Crystal	Symmetry	Case	Theory	Remark	Result
AgZnGaTe3	Cm	(010) surface, 4.3 Å film	HSE06	-	nearest-neighbor distance averaged over all atoms 2.591 angstrom; slab thickness d between the centres of the outermost atoms 2.775 angstrom; shortest interatomic distance 2.542 angstrom
orthorhombic CsAlCl4	Pnma	(100) surface, d_slab = 5.8 Å	HSE06	-	nearest-neighbor distance averaged over all atoms 2.384 angstrom; slab thickness d between the centres of the outermost atoms 5.181 angstrom; shortest interatomic distance 2.134 angstrom
orthorhombic ErSnGe	Cmcm	(001) surface, d_slab = 4.0 Å	PBEsol	-	nearest-neighbor distance averaged over all atoms 2.802 angstrom; slab thickness d between the centres of the outermost atoms 2.420 angstrom; shortest interatomic distance 2.596 angstrom
rhombohedral Ca4Pd2Au	R-3m	(0001) surface, d_slab = 8.1 Å	r2SCAN	-	nearest-neighbor distance averaged over all atoms 3.016 angstrom; slab thickness d between the centres of the outermost atoms 6.193 angstrom; shortest interatomic distance 2.965 angstrom
monoclinic Mg5Pt2	C2/c	(001) surface, d_slab = 3.7 Å	r2SCAN	-	nearest-neighbor distance averaged over all atoms 2.578 angstrom; slab thickness d between the centres of the outermost atoms 3.748 angstrom; shortest interatomic distance 2.490 angstrom
rhombohedral LaIr2PdAl4	R-3m	(10-10) surface, d_slab = 3.7 Å	r2SCAN	-	nearest-neighbor distance averaged over all atoms 2.502 angstrom; slab thickness d between the centres of the outermost atoms 4.880 angstrom; shortest interatomic distance 2.308 angstrom
trigonal Mn2GeI6	P-31m	nanosheet, 2-layer	r2SCAN+rVV10	not the ground state	nearest-neighbor distance averaged over all atoms 2.914 angstrom; separation of the outermost nuclei along the surface normal 10.21 angstrom; mean interlayer d-spacing 6.856 angstrom
Al3PAs2	Imm2	(010) surface, 11.9 Å film	r2SCAN	-	nearest-neighbor distance averaged over all atoms 2.388 angstrom; slab thickness d between the centres of the outermost atoms 10.34 angstrom; shortest interatomic distance 2.338 angstrom